{"compound": "oxygen vacancy near the a-HfO₂/a-SiO₂ interface (model 2)", "system": "5.3 Å into the amorphous SiO2 from interface 1, total charge 0, reaction: Si-Si + H2O → Si-OH + H-Si", "method": "r²SCAN+rVV10", "remark": "one path at one site in one model; not checked against measurements", "energy of the reaction-path starting point relative to the neutral site and H₂O at infinite separation [eV]": -0.50, "transition-state energy relative to the isolated neutral site and gas-phase H₂O [eV]": 0.48, "FS energy referenced to the separated reactants, neutral site and gas-phase H₂O [eV]": -2.31}
{"compound": "gaseous ZrCl3(OMe)", "system": "name: trichloro(methoxo)zirconium", "method": "binary-encounter-Bethe (BEB) theory on G0W0 levels//ωB97X-D3(BJ)", "remark": "not checked against measurements", "electron-impact ionisation rate coefficient for Maxwellian electrons at kT = 2 eV [m³/s]": 3.1e-16, "electron-impact ionisation rate coefficient for Maxwellian electrons at kT = 3 eV [m³/s]": 3.1e-15, "electron-impact ionisation rate coefficient for Maxwellian electrons at kT = 5 eV [m³/s]": 2.3e-14, "electron-impact ionisation rate coefficient for Maxwellian electrons at kT = 10 eV [m³/s]": 1.3e-13}
{"compound": "BN", "space_group": "F-43m", "system": "substitutional Cu impurity at the B site, net spin 1 μB at charge -1 and 0 μB at charge -2", "method": "hybrid DFT (HSE06)", "remark": "such energies were too low in their lab check", "vertical PL energy, conduction band electron captured by the defect at q = -1 [eV]": 1.59, "vertical photoionization energy for electron emission from charge state -2 [eV]": 2.47, "vertical emission energy for radiative capture of a hole by the defect in charge state -2 [eV]": 3.32, "vertical photoionization energy for hole emission from charge state -1 [eV]": 4.20}
{"compound": "elementary step CH₃CHCH₂N(CH₃)CH₃* + * → CH₃N(CH₃)CH₂CHCH₂* + H* on Ni₂Al₃(10-11) with Al termination", "method": "r²SCAN+rVV10//rev-vdW-DF2", "remark": "the same calculation in rev-vdW-DF2 missed its lab check; the barrier may be too low, as DFT didn't follow the whole path", "activation barrier relative to the adsorbed reactant [eV]": 1.62}
{"compound": "SiH₂I₂* dissociation to SiH₂I* and I* on the Co/Si-terminated CoSi(100) surface at a preadsorbed Co coverage of 20.5 nm⁻²", "system": "supercell area of 1.17 nm²", "method": "harmonic transition-state theory on r²SCAN+rVV10//rev-vdW-DF2", "remark": "the same calculation in rev-vdW-DF2 missed its lab check on clean surfaces' barriers; the energy of spin polarization is rev-vdW-DF2's; the slab's lower magnetic state isn't used; further bonds break past the saddle", "log10 of the reactive sticking coefficient at 300 °C": 0.0}
{"compound": "N2H4 adsorbed on Rh(111) precovered with 11.9 F per nm²", "system": "1.01 nm² cell", "method": "rev-vdW-DF2", "remark": "this method missed its lab check on clean surfaces", "binding energy to the surface (negative if bound) [eV]": -3.26, "change in adsorbate binding energy from the clean surface (positive = weakened, negative = strengthened) [eV]": -1.69}
{"compound": "Si–O cleavage reaction Si(OSiH₃)(CH₃)₂–OSiH₃ + HF + HCl in water (cluster model of low-k OSG)", "system": "3 more waters included explicitly, 1 mol dm⁻³ etchant with its components already associated, proceeds associatively", "method": "r²SCAN-D4/SMD//B3LYP-D4", "remark": "this method missed its lab check; the change with temperature is unreliable", "per-bond log10 TST rate (rate in s⁻¹) for 1 M preassociated etchant at T = 80 °C": -0.2}
{"compound": "diamond cubic Si", "system": "tungsten in an interstitial position (Wᵢ), charge-neutral", "method": "HSE06 (partly with r²SCAN force constants) + T-matrix", "remark": "not checked against measurements; from a small supercell, whose images affect the defect strongly", "f_res,min from the phonon scattering phase shifts, sharp or broad resonance [THz]": 5.5}
{"compound": "α-Ga2O3", "space_group": "R-3c", "system": "C on O's site, with the pure elements as reservoirs", "method": "rev-vdW-DF2 with HSE06 band edges", "remark": "an unsure finite-size correction; not checked against measurements", "defect formation enthalpy with the Fermi energy at midgap [eV]": 6.35, "q minimizing the formation energy E_f(q) at E_F = E_g/2 above the VBM [e]": 4}
{"compound": "reaction Hf(NH₂)Br* + H* → Hf(NH₂)* + HBr* on the Hf/N-terminated HfN(100) surface", "method": "harmonic transition-state theory on RPBE//rev-vdW-DF2", "remark": "freeing the products takes more than this barrier; the path's real top is probably higher; probably too high; only an estimate, as no saddle converged; a reactant or product has no intact minimum", "log10 of the forward rate constant in s⁻¹ at 200 °C, per site at unit coverages": -23.1, "log10 of the forward rate constant in s⁻¹ at 300 °C, per site at unit coverages": -16.6, "log10 of the forward rate constant in s⁻¹ at 400 °C, per site at unit coverages": -11.9}
{"compound": "gaseous Hf(Si(OH)3)(CH3)2Cp", "method": "ωB97X-D3(BJ)", "permanent dipole moment [D]": 1.22}
{"compound": "gas-phase ligand exchange between AlF₃ and SiCl(CH₃)₃ to form AlClF₂ and SiF(CH₃)₃", "method": "PBE0-D3(BJ)//ωB97X-D3(BJ)", "remark": "not checked against measurements; the saddle lies below the separated products", "enthalpy of activation at 298 K (singlet pathway, from separated reactants) [kJ mol⁻¹]": -23.3}
{"compound": "gaseous IrCp(vtms)(CO)", "system": "name: carbonyl(cyclopentadienyl)(vinyltrimethylsilane)iridium", "method": "G0W0@ωB97X-D3(BJ)//ωB97X-D3(BJ)", "remark": "not checked against measurements", "ionisation energy of occupied level 19, counted from the highest, degenerate levels grouped [eV]": 15.1, "ionisation energy of occupied level 20, counted from the highest, degenerate levels grouped [eV]": 15.7, "ionisation energy of occupied level 21, counted from the highest, degenerate levels grouped [eV]": 15.9, "ionisation energy of occupied level 22, counted from the highest, degenerate levels grouped [eV]": 18.0, "ionisation energy of occupied level 23, counted from the highest, degenerate levels grouped [eV]": 18.4, "ionisation energy of occupied level 24, counted from the highest, degenerate levels grouped [eV]": 18.4}
{"compound": "As_Al substitutional defect near the Al₂O₃/In₀.₅Ga₀.₅As(001) interface (cation-terminated In₀.₅Ga₀.₅As face)", "system": "1.5 Å into the amorphous Al2O3 from interface 1, the upper cation-terminated (001) face of In0.5Ga0.5As against Al2O3, at a site bonded to 4 O", "method": "HISS", "remark": "one site in one model; one charge is only metastable; includes a wider rearrangement of the stack; not converged with the cell's size; the same calculation in HSE06 missed its lab check", "(0/-2) charge transition level above the VBM of In₀.₅Ga₀.₅As [eV]": 1.79, "(-1/-2) charge transition level above the VBM of In₀.₅Ga₀.₅As [eV]": 1.78}
{"compound": "a shorted capacitor of polar (Pca21) HfO2 (001) between W(110) electrodes", "system": "8 cation planes thick, bcc W strained to fit the film, abrupt single-domain model, polarization counted from cubic fluorite, with 1/2 O added and 1/2 H added for each outermost cation at its top interface, polarized toward the top interface", "method": "RPBE on r²SCAN+rVV10 geometries", "remark": "not checked against measurements", "top-interface CBO shift from the stoichiometric-interface value [eV]": -0.26}
{"compound": "zero-bias MIM junction of FE HfO₂(001) (Pca2_1) with Mo(110) on both sides", "system": "8 cation planes thick, bcc Mo strained to fit the film, abrupt single-domain model, polarization counted from cubic fluorite, with 1 O added for each outermost cation at its top interface, at the bottom electrode", "method": "TASK on r²SCAN+rVV10 geometries", "remark": "the same calculation in r2SCAN+rVV10 missed its lab check; includes any change in the interface's bonding", "change in electron Schottky barrier height on polarization reversal (P away from minus toward the electrode) [eV]": -0.48}